Within PBE+U, K2Cr9O19 (C2/m) is found to have a volume of 11.9 Å³ per atom.